Simulation summary

When a two-dimensional (2D) nanosheet of Ag₂Cl₆Hf (P3̄1m, No. 162) (1 layer) is calculated with optB88-vdW (remark: doubtful: it includes the strain energy of another functional's geometry), the ΔH_f is -1.40 eV per atom.
When a two-dimensional (2D) nanosheet of NbNi₂SeTe₂ (P2₁/m, No. 11) (1 layer) is calculated with SCAN+rVV10 (remark: doubtful: it includes the strain energy of another functional's geometry), the ΔH_f is -0.40 eV per atom.
When AgCuLa₂ (Pmn2₁, No. 31) is calculated with HSE06 (remark: doubtful: it includes the strain energy of another functional's geometry), the ΔH_f is -0.21 eV per atom.
When Ge₄Nb₂Sb₄TaV (I4mm, No. 107) is calculated with PBEsol, the ΔH_f is -0.34 eV per atom.
We ran HSE06 on MnCoPt6Pd2Ni2 (Pm) (remark: doubtful: it includes the strain energy of another functional's geometry) and found that its ΔH_f is -0.38 eV per atom.
We ran r2SCAN+D3(BJ) on a two-dimensional (2D) nanosheet of ClHSZr (R3m, No. 160) (1 layer) and found that its ΔH_f is -1.54 eV per atom.
We ran r2SCAN on Ge₄Mo₂Si₂W (Fmm2, No. 42) and found that its ΔH_f is -0.13 eV per atom.
We ran rSCAN on CdClF₂Tl (P4mm, No. 99) (remark: doubtful: it includes the strain energy of another functional's geometry) and found that its ΔH_f is -1.92 eV per atom.
We ran HSE06 on B₂CoCr₂ (P4/mbm, No. 127) (remark: doubtful: it includes the strain energy of another functional's geometry) and found that its ΔH_f is -0.16 eV per atom.
We ran WC on HfN₃Ti₂ (C2/m, No. 12) and found that its ΔH_f is -2.15 eV per atom.
We ran vdW-DF2 on C₃NbTaV (I4mm, No. 107) (remark: doubtful: it includes the strain energy of another functional's geometry) and found that its ΔH_f is -0.48 eV per atom.
When Mg4ZnIn5 (P4/mmm) is calculated with r2SCAN, the ΔH_f is -0.08 eV per atom.
We ran PET-OMat-S (machine-learned potential) on As₂BaCrCu (I4̄m2, No. 119) and found that its ΔH_f is -0.53 eV per atom.
We ran PET-OMAD-S (machine-learned potential) on Rb2AgCl7 (C2/m) and found that its ΔH_f is -0.98 eV per atom.
When CuNi₃Y₂ (P6₃/mmc, No. 194) is calculated with PET-OMat-S (machine-learned potential), the ΔH_f is -0.37 eV per atom.
We ran HSE06 on Nb₃TlV₂ (Cmmm, No. 65) and found that its ΔH_f is 0.10 eV per atom.